Computed values

formula	symmetry	method	cell volume per atom [Å³ per atom]
β-KrF2	P42/mnm	rVV10	19.7